CsCuCoBr5 (space group P-1)
functional: r2SCAN+U+rVV10
total magnetic moment per atom: 0.25 μ_B/atom